First-principles data

[DD-PBE0 on HSE06 geometries] α-aluminum(III) oxide (R-3c), substitutional hafnium on the aluminum site complexed with substitutional magnesium on the aluminum site, charge +1, spin 1/2, about C1 symmetry, nucleus: Al with 6 O at 1.85 to 1.96 Å, 1.94 Å from the atom with the most spin: ²⁷Al quadrupolar coupling constant = 4.33 MHz, net spin within the atom's Voronoi cell = -0.005 electrons
[PBEsol on HSE06 geometries] aluminium nitride (AlN), substitutional hafnium on the aluminum site complexed with substitutional zinc on the aluminum site, charge +1, spin 1/2, about Cs symmetry, nucleus: Al with 4 N at 1.89 to 1.90 Å, 2.89 Å from the atom with the most spin: ²⁷Al quadrupolar coupling constant = 1.62 MHz, net spin within the atom's Voronoi cell = -0.002 electrons